crystal & space group & case & theory & remark & result \\
\hline
clean Mo(110) surface & - & reaction Mo(C6H6)2 → C12H11Mo* + H* (by C-H scission) at a full inhibitor layer of acetic acid (bound by AcOH → C2H3O* + O* + ½ H2; 3.9 per nm²), 1.54 nm² supercell, gas pressure 10 Pa & transition-state theory on r2SCAN+rVV10 & not checked against measurements; the top may be a constrained point on the way into the layer; with estimated vibrations & activation energy of the reaction from the adsorbed state, from the local Arrhenius slope at 250 °C 2.15 eV; log10(ν / s⁻¹) of the reaction out of the adsorbed state at 250 °C 11.8; log10(k/s⁻¹) from the adsorbed state at 250 °C -9.0; log10(k$_{rev}$/s⁻¹) at 250 °C 7.4 \\
conversion of H$_2$O$_2$ and In(OH)$_2$(NH$_2$)(H$_2$O) to In(OH)$_2$(ONH$_2$)(H$_2$O) and H$_2$O in an aqueous medium & - & non-ionized species at 1 mol·L⁻¹ in pure water, solvent not modeled explicitly & LC-ωPBE-D3(BJ)/SMD//B3LYP-D4 & checked against only a few measurements & Gibbs free energy of reaction at 25 °C -73.2 kJ mol⁻¹ \\
acetic acid adsorbed on bare W(110) & - & coverage 0.88 per nm², intact & RPA@PBEsol//r2SCAN+rVV10 & not checked against measurements; the RPA's k-mesh may be too coarse; at best metastable, as a reacted form is lower in r2SCAN+rVV10 & E$_{ads}$ (negative for stable adsorption) -1.64 eV \\
an isolated pair of neutral He and Cu atoms & - & lowest electronic state found, relative to the separate atoms & scalar-relativistic CCSD(T) & not checked against measurements & pair potential V(r) at r = 2 Å 0.336 eV; pair potential V(r) at r = 2.2 Å 0.220 eV; pair potential V(r) at r = 2.4 Å 0.140 eV; pair potential V(r) at r = 2.6 Å 0.086 eV; pair potential V(r) at r = 2.8 Å 0.051 eV \\
WC (tungsten carbide) & P$\bar{6}$m2, hexagonal & lithium impurity atoms dissolved, element-rich limits at μ$_i$ = μ$_i$(pure element) or where a vacancy formation energy reaches zero, other compounds neglected & RPBE on r2SCAN geometries & not checked against measurements & equilibrium interstitial diffusion activation energy Q in the W-rich limit, measured from its lowest-energy site 4.94 eV; equilibrium interstitial diffusion activation energy Q in the C-rich limit, measured from its lowest-energy site 4.94 eV \\
Pd at the coincidence interface of Cu(111) with Si-terminated 3C-SiC(111) & - & one solute atom per 0.72 nm², matched at 13:9 surface cells, rotated by 13.9°, SiC strained by -1.4% and -1.4% & r2SCAN & not checked against measurements; an idealized interface, with no sites tried inside the SiC & lowest segregation energy, referenced to a substitutional site in bulk Cu (negative values favour segregation) -0.26 eV \\
zinc-blende InP & F-43m & As on P's site next to a vacancy of P, in the lowest form on its migration path & r2SCAN & a rival form or path lies close; this method missed its lab check & minimum eigenvalue of the elastic dipole tensor P(q = +1), electron chemical potential at the VBM (positive for a defect that expands the host) -6.1 eV; intermediate principal value of the force dipole tensor (elastic dipole, positive for dilation of the crystal) in the +1 charge state, E$_F$ at the valence band top 0.3 eV; largest elastic dipole eigenvalue at charge +1, Fermi energy at the valence-band maximum (positive if the lattice expands) 1.7 eV \\
bare Cu(111) & - & intact adsorbed AlCl3, coverage 1.14 per nm² & r2SCAN on r2SCAN+rVV10 geometries & - & surface work function in the presence of the adsorbate 5.44 eV \\
transition state for Si(CH$_3$)$_3$(OCH$_3$) + cyclo[NHSiH$_2$NHSiH$_2$] → Si(CH$_3$)$_3$(NHSiH$_2$NHSiH$_2$OCH$_3$) in the gas phase & - & singlet path; second reactant: a molecular model of a silazane ring of two Si; surface modeled: silicon nitride & ωB97X-D3(BJ) & - & Si-O distance (forming bond) 1.78 angstrom; Mayer bond order of the incipient Si···O bond 0.72 \\
gaseous Ga(NMe2) & - & - & ωB97M-V//PBE0-D3(BJ) & - & spin multiplicity of the ground state 1 \\
organosilicate glass (SiCOH) with CH3/Si = 1/3 (Si$_{30}$C$_{10}$O$_{55}$H$_{30}$ model) & - & reaction Si-CH3 + H2 → Si-H + CH4 of one molecule with one Si-CH3 bond, scission of a representative 1.83 Å bond, with 3 O and 1 C around the attacked silicon and 3 H and 1 Si around the leaving carbon, whose other bonds lie 109°, 111° and 113° from it & transition-state theory on r2SCAN+rVV10 & not checked against measurements; the glass is a bond-switching model; other bonds change too; may be several orders of magnitude too high; no tunnelling or back reaction & base-10 logarithm of the unimolecular rate constant in s⁻¹ for reaction of the pre-reactive complex at 25 °C -40.1; common logarithm of the rate per bond in s⁻¹ at sorption equilibrium with 1 bar of gas at 25 °C -44.2 \\
gaseous SiH2(OSiMe3) & - & name: dihydrido(trimethylsiloxo)silicon & ωB97X-D3(BJ) & - & Hirshfeld charge of the central Si atom 0.29 e; Hirshfeld charge of each terminal hydrogen attached directly to the central silicon -0.07 e; Hirshfeld charge on the trimethylsiloxo ligand -0.13 e; Hirshfeld spin population on the central Si atom 0.77; Hirshfeld spin population on each terminal H atom bonded to the central Si 0.06; Hirshfeld spin population on the trimethylsiloxo ligand 0.11 \\
amorphous SiO$_2$ with 4.1 OH per 100 Å² of surface & - & reaction O-H* + Hf(MeCp)2Me2 → O-Hf(MeCp)2Me* + CH4 (Hf(MeCp)2Me2 = dimethylbis(methylcyclopentadienyl)hafnium) at a full inhibitor layer of bis(dimethylamino)dimethylsilane (bound by SiMe2(NMe2)2 + H* → SiC4H12N* + C2H7N; 2.1 per nm²), 1.45 nm² supercell, gas pressure 10 Pa & transition-state theory on ωB97M-V//r2SCAN+rVV10 & not checked against measurements; one patch of a glass that a learned potential made; the slab has a lower form; with estimated vibrations & activation energy of the reaction from the adsorbed state, from the local Arrhenius slope at 250 °C 1.48 eV; log10(k/s⁻¹) from the adsorbed state at 250 °C -2.8; log10(k$_{rev}$/s⁻¹) at 250 °C -7.4; log10 of the reactive uptake coefficient at 250 °C -12.6 \\
CH$_2$CN(a) → CH$_2$(a) + CN(a), CoSi(100), Co/Si termination & - & - & harmonic transition-state theory on rev-vdW-DF2 & this method missed its lab check on barriers & log10(k$_1$/s⁻¹), forward step, T = 200 °C 2.8; log10(k$_1$/s⁻¹), forward step, T = 300 °C 4.5; log10(k$_1$/s⁻¹), forward step, T = 400 °C 5.7; log10 of the site-normalized backward rate constant in s⁻¹ at unit coverages, 300 °C 7.0 \\
bare TiN(100) & - & WCl5 adsorbed on a full inhibitor layer of acetylacetone (enol) (bound by Hacac → C5H7O2* + ½ H2; 3.4 per nm²), less one molecule per cell,, 1.78 nm² cell & transition-state theory on rev-vdW-DF2//r2SCAN+rVV10 & not checked against measurements; with estimated vibrations & activation energy for molecular desorption from the Arrhenius equation at 400 °C 2.20 eV; log10(k$_{des}$/s⁻¹) for molecular desorption at 250 °C -1.7; log10(k$_{des}$/s⁻¹) for molecular desorption at 400 °C 3.1; log10(k$_{des}$/s⁻¹) for molecular desorption at 550 °C 6.1 \\
Ta(CH2)(CH3)2Cl2 adsorbed on Si-terminated TaSi2(10-12) & - & - & rev-vdW-DF2 & this method missed its lab check & energy of formation from Ta(s), CH$_4$(g), HCl(g) and H$_2$(g) -0.59 eV \\